First-principles data

Compound, Symmetry, Theory, Longitudinal acoustic velocity (polycrystalline average) [km s⁻¹], Aggregate shear-wave velocity VS [km s⁻¹], Debye temperature derived from elastic moduli [K]
KMgNdHg, F-43m, PET-OMat-S (machine-learned potential), 2.743, 1.448, 153.1